Simulation summary

We ran LAK on r²SCAN geometries on an O atom (bonded to 3 In; to 4 In without the defect; 3.54 Å from the defect) at interstitial H (charge -1; as a hydroxyl; nearest metals Zn at 2.5 Å, In at 2.7 Å, In at 2.7 Å, Ga at 2.9 Å and Ga at 3.6 Å) in reduced-density amorphous InGaZnO4 (ρ = 4.75 g cm⁻³) (remark: such values missed their lab check; a learned potential made the glass; it may ionize in a larger cell; metals trap two of the electrons, and in HSE06 such forms are almost never as stable as charge +1) and found that its C_Q(¹⁷O) is 3.50 MHz.
We ran DFT (r2SCAN) on an O atom (bonded to 1 In, 1 Ga and 2 Zn; 2.50 Å from the defect) at interstitial H (charge -1; as H on metal; nearest metals Zn at 1.8 Å, In at 1.8 Å, Zn at 3.0 Å, Ga at 3.0 Å and In at 3.0 Å) in amorphous phase of In-Ga-Zn-O with 2:1:2 cation stoichiometry (remark: such values missed their lab check; a learned potential made the glass; usually not the lowest form at this charge; includes a lasting rearrangement of the glass) and found that its C_Q(¹⁷O) is 3.17 MHz and its asymmetry parameter η of the electric field gradient tensor is 0.70.
We ran LAK on r²SCAN geometries on an O atom (bonded to 2 In and 1 Ga; 1.69 Å from the defect) at interstitial H (charge -1; as a hydroxyl; nearest metals Zn at 2.5 Å, Zn at 2.6 Å, In at 2.6 Å, In at 2.8 Å and Ga at 2.8 Å) in amorphous phase of In-Ga-Zn-O with 2:1:1 cation stoichiometry (remark: such values missed their lab check; a learned potential made the glass; metals trap two of the electrons, and in HSE06 such forms are almost never as stable as charge +1; includes a lasting rearrangement of the glass) and found that its C_Q(¹⁷O) is 2.41 MHz.
We ran DFT (r2SCAN) on an O atom (bonded to 1 In and 2 Ga; to 2 In and 2 Ga without the defect; 2.54 Å from the defect) at an O vacancy (charge +2; the missing O was bonded to 1 In and 3 Ga; nearest metals In at 2.0 Å, Ga at 2.3 Å, Ga at 2.5 Å, Ga at 2.6 Å and Ga at 2.9 Å) in amorphous In-Ga oxide (In:Ga = 1:1) (remark: such values missed their lab check; a learned potential made the glass) and found that its C_Q(¹⁷O) is -3.83 MHz and its asymmetry parameter η of the electric field gradient tensor is 0.75.
We ran HSE06 on r²SCAN geometries on an O atom (bonded to 3 In and 1 Zn; 2.95 Å from the defect) at an O vacancy holding one H (charge +1; as H on metal; the missing O was bonded to 1 Ga and 2 Zn; nearest metals Zn at 1.7 Å, Zn at 1.8 Å, Ga at 2.6 Å, Zn at 3.1 Å and Ga at 3.2 Å) in amorphous phase of In-Ga-Zn-O with 1:1:2 cation stoichiometry (remark: such values missed their lab check; a learned potential made the glass) and found that its C_Q(¹⁷O) is 3.69 MHz.
We ran DFT (r2SCAN) on an O atom (bonded to 3 In and 1 Zn; 3.83 Å from the defect) at an O vacancy (charge 0; the missing O was bonded to 4 In; nearest metals In at 1.5 Å, In at 2.1 Å, In at 2.2 Å, In at 2.6 Å and Zn at 3.7 Å) in amorphous In-Ga-Zn oxide (In:Ga:Zn = 5:1:6) (remark: such values missed their lab check; a learned potential made the glass) and found that its C_Q(¹⁷O) is -0.86 MHz and its asymmetry parameter η of the electric field gradient tensor is 0.33.
We ran LAK on r²SCAN geometries on an O atom (bonded to 2 In and 2 Ga; 3.84 Å from the defect) at interstitial H (charge -1; as a hydroxyl; nearest metals Ga at 2.3 Å, In at 2.6 Å, Ga at 2.7 Å, In at 3.0 Å and Ga at 3.5 Å) in a-InGaO (In:Ga = 2:1) (remark: such values missed their lab check; a learned potential made the glass; it may ionize in a larger cell; metals trap two of the electrons, and in HSE06 such forms are almost never as stable as charge +1; includes a lasting rearrangement of the glass) and found that its C_Q(¹⁷O) is 0.94 MHz.
When an O atom (bonded to 1 In, 1 Ga and 1 Zn; 2.96 Å from the defect) at an O vacancy holding one H (charge -1; as H on metal; the missing O was bonded to 1 Ga and 3 Zn; nearest metals Ga at 1.7 Å, Zn at 2.0 Å, Zn at 2.5 Å, Zn at 2.6 Å and Zn at 3.3 Å) in amorphous phase of In-Ga-Zn-O with 1:1:4 cation stoichiometry is calculated with DFT (r2SCAN) (remark: such values missed their lab check; a learned potential made the glass; it may ionize in a larger cell; metals trap two of the electrons, and in HSE06 such forms are almost never as stable as charge +1; includes a lasting rearrangement of the glass), the C_Q(¹⁷O) is 5.00 MHz and the asymmetry parameter η of the electric field gradient tensor is 0.55.
When an O atom (bonded to 3 Ga at 1.85 to 2.01 Å) (the lower in coupling of 2 such) in amorphous Ga2O3 (defect-free, quenched sample 2) is calculated with HSE06 on r²SCAN geometries (remark: such values missed their lab check; a learned potential made the glass; the sign means little, as η is near 1), the C_Q(¹⁷O) is -3.90 MHz.
When an O atom (bonded to 3 Ga; 3.00 Å from the defect) at interstitial H (charge -1; as a hydroxyl; nearest metals Ga at 2.6 Å, Ga at 2.6 Å, Ga at 2.7 Å, Ga at 2.8 Å and Ga at 2.8 Å) in a-InGaO (In:Ga = 1:5) is calculated with HSE06 on r²SCAN geometries (remark: such values missed their lab check; a learned potential made the glass; metals trap two of the electrons, and in HSE06 such forms are almost never as stable as charge +1; includes a lasting rearrangement of the glass), the C_Q(¹⁷O) is 5.80 MHz.
When an O atom (bonded to 1 In and 2 Ga at 1.86 to 2.24 Å) in amorphous phase of In-Ga-Zn-O with 2:2:1 cation stoichiometry (defect-free, quenched sample 2) is calculated with LAK on r²SCAN geometries (remark: such values missed their lab check; a learned potential made the glass), the C_Q(¹⁷O) is -3.08 MHz.
When an O atom (bonded to 2 Ga and 1 Zn; 3.01 Å from the defect) at an O vacancy holding two H (charge +2; as one H on metal and a hydroxyl; the missing O was bonded to 2 In, 1 Ga and 1 Zn; nearest metals Ga at 1.7 Å, In at 2.2 Å, Zn at 2.6 Å, In at 2.7 Å and Ga at 3.7 Å) in amorphous phase of In-Ga-Zn-O with 1:3:2 cation stoichiometry is calculated with DFT (r2SCAN) (remark: such values missed their lab check; a learned potential made the glass; the sign means little, as η is near 1), the C_Q(¹⁷O) is 4.91 MHz and the asymmetry parameter η of the electric field gradient tensor is 0.96.
When an O atom (of a hydroxyl; neighbours Zn at 2.01 Å (which has 4 O), In at 2.15 Å (5 O), In at 2.23 Å (7 O); H at 0.997 Å; 1.0 Å from the defect) at interstitial H (charge -1; as a hydroxyl; nearest metals Zn at 2.4 Å, Zn at 2.5 Å, In at 2.5 Å, In at 2.6 Å and In at 2.7 Å) in a-InZnO (In:Zn = 1:1) is calculated with DFT (r2SCAN) (remark: such values missed their lab check; a learned potential made the glass; it may ionize in a larger cell; metals trap two of the electrons, and in HSE06 such forms are almost never as stable as charge +1; includes a lasting rearrangement of the glass), the C_Q(¹⁷O) is -4.01 MHz and the asymmetry parameter η of the electric field gradient tensor is 0.54.
When an O atom (neighbours Zn at 1.92 Å (which has 4 O), Zn at 1.93 Å (3 O), Zn at 2.00 Å (4 O), Zn at 2.03 Å (3 O); 2.46 Å from the defect) at an O vacancy holding one H (charge +1; as H on metal; the missing O was bonded to 4 Zn; nearest metals Zn at 1.7 Å, Zn at 2.1 Å, Zn at 2.7 Å, Zn at 2.7 Å and Ga at 3.2 Å) in a-GaZnO (Ga:Zn = 1:5) is calculated with DFT (r2SCAN) (remark: such values missed their lab check; a learned potential made the glass), the C_Q(¹⁷O) is -2.00 MHz and the asymmetry parameter η of the electric field gradient tensor is 0.47.
When an O atom (bonded to 2 Ga and 1 Zn at 1.87 to 2.04 Å) in amorphous In-Ga-Zn oxide (In:Ga:Zn = 1:4:1) (defect-free, quenched sample 2) is calculated with DFT (r2SCAN) (remark: such values missed their lab check; a learned potential made the glass), the C_Q(¹⁷O) is 5.78 MHz and the asymmetry parameter η of the electric field gradient tensor is 0.27.
When an O atom (bonded to 3 In; 2.26 Å from the defect) at an O vacancy holding two H (charge +2; as one H on metal and a hydroxyl; the missing O was bonded to 4 In; nearest metals In at 2.1 Å, In at 2.2 Å, In at 2.3 Å, In at 2.3 Å and In at 3.4 Å) in amorphous phase of In-Ga-Zn-O with 10:1:1 cation stoichiometry is calculated with DFT (r2SCAN) (remark: such values missed their lab check; a learned potential made the glass), the C_Q(¹⁷O) is 2.72 MHz and the asymmetry parameter η of the electric field gradient tensor is 0.63.